Q: What does HSE06 on r2SCAN geometries give for a Zn atom (bonded to 4 O; to 6 O without the defect; 3.92 Å from the defect) at an O vacancy (charge 0; the missing O was bonded to 1 Ga and 3 Zn; nearest metals Zn at 1.5 Å, Zn at 1.6 Å, Zn at 1.9 Å, Ga at 2.6 Å and Zn at 3.1 Å) in amorphous In-Ga-Zn-O (In:Ga:Zn = 1:3:6) (remark: such values missed their lab check; a learned potential made the glass; includes a lasting rearrangement of the glass)?
A: The ⁶⁷Zn quadrupole coupling constant (C_Q) is 23.3 MHz.

Task: estimate the transition-state theory on optB88-vdW//r2SCAN+rVV10 result for the reaction OH* + Hacac → acac* + H2O (Hacac = acetylacetone (enol)) on amorphous SiO₂ surface with an OH density of 4.1 nm⁻² (1.45 nm² cell, gas at 10 Pa) (remark: r2SCAN+rVV10 missed its lab check on sticking probabilities; a higher saddle may lie on the way; one patch of a glass that a learned potential made; the slab has a lower form).
Answer: log₁₀ of the net reaction rate per surface site (s⁻¹) at 150 °C, side reactions ignored -5.9, log₁₀ of the net reaction rate per surface site (s⁻¹) at 250 °C, side reactions ignored -4.4, log₁₀ of the net reaction rate per surface site (s⁻¹) at 350 °C, side reactions ignored -4.0 and log₁₀ of the net reaction rate per surface site (s⁻¹) at 450 °C, side reactions ignored -3.7

Task: estimate the RPBE//rev-vdW-DF2 result for CH₂NH* dissociation into CH₂* and NH* on the Al/Sc-terminated Al₃Sc(111) surface.
Answer: transition-state energy relative to the adsorbed reactant 1.09 eV and TS energy vs. gas-phase reactant -0.22 eV

Q: What does GGA-PBEsol give for the band of the bend of NH bonded to two Si (3 modes per cell) at the reacting site before the step N-H* + Hf(OMe)4 → N-Hf(OMe)3* + MeOH on NH₂/NH-terminated β-Si₃N₄(0001) (6.0 NH₂ nm⁻², 6.0 NH nm⁻²) (1.5 nm² cell) (remark: such values missed their lab check in r2SCAN+rVV10)?
A: The intensity-weighted band centre (harmonic) is 1188 cm^-1.

Task: estimate the r²SCAN result for an In atom (with a share of the trapped electrons; neighbours O at 2.12, 2.17 and 2.63 Å; nearest metal Zn at 2.73 Å; 2.98 Å from the defect) at interstitial H (charge -1; as a hydroxyl; nearest metals In at 2.5 Å, Zn at 2.5 Å, In at 2.8 Å, Ga at 2.9 Å and In at 3.0 Å) in low-density amorphous InGaZnO₄ (4.75 g/cm³) (remark: a learned potential made the glass; metals trap two of the electrons, and in HSE06 such forms are almost never as stable as charge +1).
Answer: Δns in the atomic sphere relative to the same atom without the defect 0.24

Task: estimate the ωB97M-V//ωB97X-D3(BJ) result for the gas-phase dissociation c-C5HF7⁻ → C5F7⁻ (SMILES FC1=[C]C(F)(F)C(F)(F)C1(F)F) + H (parent molecule: 1,3,3,4,4,5,5-heptafluorocyclopentene) (remark: not checked against measurements).
Answer: dissociation energy at 0 K 2.20 eV

Task: estimate the rev-vdW-DF2 result for Al(CH₃CH(CH₂)CH₃)Cl* → Al(CH₃CH(CH₂)CH₃)* + Cl* on the Al/Co-terminated CoAl(110) surface.
Answer: dTS(Al-Cl), breaking bond 2.59 Å, abs(ν_imag) at the TS, rigid slab 55 cm^-1, transition-state net Bader charge of the adsorbate 0.31 e and zero-point energy contribution to the forward activation barrier 0.01 eV

Task: estimate the PBEsol on r2SCAN geometries result for the twin lamella three spacings thick on (111) in ZnS (F-43m) (both faces together).
Answer: electron potential-energy step across the fault, towards the cation face 0.015 eV

Task: estimate the LAK on r2SCAN geometries result for a Ga atom (bonded to 4 O; 3.69 Å from the defect) at an O vacancy holding one H (charge +1; as H on metal; the missing O was bonded to 2 Ga and 1 Zn; nearest metals Ga at 1.9 Å, Zn at 1.9 Å, Ga at 2.4 Å, Ga at 3.7 Å and Zn at 3.9 Å) in amorphous In-Ga-Zn-O (In:Ga:Zn = 1:3:2) (remark: such values missed their lab check; a learned potential made the glass).
Answer: gallium-71 quadrupolar coupling C_Q -24.6 MHz

Q: What does r2SCAN with semicore states give for a Zn atom (bonded to 4 O at 1.91 to 1.97 Å) in amorphous Ga-Zn oxide (Ga:Zn = 1:5) (defect-free, quenched sample 1) (remark: such values missed their lab check; a learned potential made the glass)?
A: The ⁶⁷Zn quadrupole coupling constant (C_Q) is -18.6 MHz.

Task: estimate the r²SCAN result for layered hexagonal (held flat) AlN with Lu on 4.17% of the cation sites (stress-free, one quasi-random Al46Lu2N48 cell) (remark: not checked against measurements).
Answer: ΔE relative to wurtzite 222.2 meV per formula unit

Q: What does LAK on r2SCAN geometries give for a Ga atom (with a share of the trapped electrons; neighbours O at 1.83, 1.92 and 1.92 Å; nearest metal Zn at 2.57 Å; 4.31 Å from the defect) at interstitial H (charge -1; as a hydroxyl; nearest metals Zn at 2.4 Å, Zn at 2.5 Å, In at 2.7 Å, Zn at 2.8 Å and Zn at 3.3 Å) in amorphous In-Ga-Zn-O (In:Ga:Zn = 1:1:2) (remark: such values missed their lab check; a learned potential made the glass; metals trap two of the electrons, and in HSE06 such forms are almost never as stable as charge +1; includes a lasting rearrangement of the glass)?
A: The gallium-71 quadrupolar coupling C_Q is 23.6 MHz and the EFG tensor asymmetry is 0.70.

Q: What does ωB97X-D3(BJ) give for an intermediate of the gas-phase ligand exchange Ir(acac)(cod) + Si2H6 → IrH(cod) + CH3C(O)CHC(CH3)OSiH2SiH3 (singlet, whose only reacting bonds are the old Ir-O and the new Ir-H; acac: acetylacetonate, cod: 1,5-cyclooctadiene)?
A: The Ir–O distance (bond broken in the reaction) is 2.07 Å, the Mayer bond order of the Ir–O bond broken in the reaction is 0.77, the Si–H distance (bond broken in the reaction) is 2.57 Å, the Mayer bond order of the Si–H bond broken in the reaction is 0.07, the Ir–H separation for the bond created by the reaction is 1.57 Å and the Mayer bond index of the Ir-H bond that the reaction creates is 0.85.

Task: estimate the HSE06 on r2SCAN+rVV10 geometries result for wurtzite-type GaN with scandium substituted on 16.7% of the cation sites ((0001) film at -3% biaxial strain, one quasi-random Ga40Sc8N48 cell) (remark: this method missed its lab check).
Answer: calculated band gap (counting any defect levels) 3.74 eV

Task: estimate the r2SCAN+rVV10 result for the MoF₆/RuAl(110) adsorption system with a bare substrate (coverage 1.00 per nm², reacted: split into MoF5 (on Al and Ru) and F (on Al and Ru), 1 Mo-F bond opened) (remark: this method missed its lab check; other products may be lower).
Answer: reactive adsorption energy relative to the gas-phase molecule (negative = exothermic) -3.82 eV

Q: What does r2SCAN with a full core hole give for an O atom (of a hydroxyl; neighbours In at 2.20 Å (which has 5 O), In at 2.27 Å (6 O), In at 2.42 Å (6 O); H at 0.970 Å; 0.97 Å from the defect) at interstitial H (charge +1; as a hydroxyl; nearest metals In at 2.6 Å, In at 2.7 Å, In at 2.7 Å, Zn at 2.8 Å and Ga at 3.2 Å) in amorphous In-Ga-Zn-O (In:Ga:Zn = 2:1:1) (1 eV broadening, energy scale calibrated to ZnO's measured peak) (remark: such values missed their lab check; a learned potential made the glass)?
A: The photon energy at which the O K-edge absorption cross section first reaches 0.25 Mb is 533.04 eV, the centre of gravity of the oxygen K-edge X-ray absorption spectrum over 528–548 eV is 539.19 eV, the photon energy of the 1st of 2 absorption maxima at the oxygen K edge is 534.6 eV and the O K-edge absorption peak energy (2nd of 2 peaks) is 537.9 eV.